First-principles data

- CsNa2BS3 [Pmmn]: HSE calculated minimum direct band gap 3.55 eV, calculated Eg (with SOC) 3.47 eV
- monoclinic AlS [C2/m, #12]: HSE calculated minimum direct band gap 2.35 eV, calculated Eg (with SOC) 2.10 eV
- Ba3WP4 [Pbca]: HSE calculated minimum direct band gap 1.40 eV, calculated Eg (with SOC) 1.39 eV, calculated spin-orbit-corrected direct band-gap energy 1.39 eV
- orthorhombic FrBi2Cl7 [Cmmm, #65]: HSE calculated minimum direct band gap 2.88 eV, calculated Eg (with SOC) 1.96 eV, calculated spin-orbit-corrected direct band-gap energy 2.05 eV
- monoclinic La5O4(TeO3)2Cl3 [C2/m, #12]: r²SCAN calculated minimum direct band gap 4.04 eV, calculated Eg (with SOC) 3.92 eV
- monoclinic Ba2SbO2SI [P2_1/m, #11]: HSE calculated minimum direct band gap 3.68 eV, calculated Eg (with SOC) 3.44 eV, calculated spin-orbit-corrected direct band-gap energy 3.61 eV
- monoclinic BaPtV2O8 [C2/m, #12]: HSE calculated minimum direct band gap 3.47 eV, calculated Eg (with SOC) 3.27 eV, calculated spin-orbit-corrected direct band-gap energy 3.42 eV
- orthorhombic Ba3O2(AsO4) [Cmc2_1, #36]: HSE calculated minimum direct band gap 1.17 eV
- cubic LiTcF6 [Fm-3m, #225]: HSE calculated minimum direct band gap 2.03 eV
- Na3Tb2SbTe6 [C2/m]: HSE (remark: 4f levels left out) calculated minimum direct band gap 2.39 eV, calculated Eg (with SOC) 2.16 eV, calculated spin-orbit-corrected direct band-gap energy 2.22 eV
- Cs5BiO4F2 [Amm2]: HSE calculated minimum direct band gap 3.73 eV, calculated Eg (with SOC) 3.75 eV, calculated spin-orbit-corrected direct band-gap energy 3.75 eV
- triclinic C28H34N8O8S2 [P-1, #2]: HSE calculated minimum direct band gap 3.30 eV, calculated Eg (with SOC) 3.30 eV
- monoclinic YS2 [P2_1/c, #14]: HSE calculated minimum direct band gap 1.99 eV, calculated Eg (with SOC) 1.12 eV
- Li3LaP2 [P-3m1]: HSE calculated minimum direct band gap 1.45 eV, calculated Eg (with SOC) 1.01 eV
- C22H16O [P-1]: HSE calculated minimum direct band gap 2.72 eV, calculated Eg (with SOC) 2.72 eV
- orthorhombic Y2BiFeO7 [Imma, #74]: HSE calculated minimum direct band gap 2.35 eV, calculated Eg (with SOC) 1.96 eV
- orthorhombic Ca2GaF7 [Pnma, #62]: r²SCAN calculated minimum direct band gap 7.40 eV
- CuC2O2N2H10Cl2 [P-1]: r²SCAN+rVV10 calculated minimum direct band gap 1.55 eV
- trigonal LiInMo3O8 [P3m1, #156]: HSE calculated minimum direct band gap 2.68 eV, calculated Eg (with SOC) 2.68 eV
- monoclinic SrCuP2O7 [P2_1/c, #14]: HSE calculated minimum direct band gap 4.36 eV
- monoclinic Rb2CdPH [P2_1/m, #11]: HSE calculated minimum direct band gap 2.43 eV, calculated Eg (with SOC) 2.33 eV
- Tc2SeS3 [P-1]: HSE calculated minimum direct band gap 1.41 eV, calculated Eg (with SOC) 1.30 eV
- cubic Li6SnI8 [Fm-3m, #225]: HSE calculated minimum direct band gap 3.42 eV, calculated Eg (with SOC) 3.00 eV, calculated spin-orbit-corrected direct band-gap energy 3.32 eV
- triclinic C10H17N7O2 [P-1, #2]: HSE calculated minimum direct band gap 2.93 eV, calculated Eg (with SOC) 2.91 eV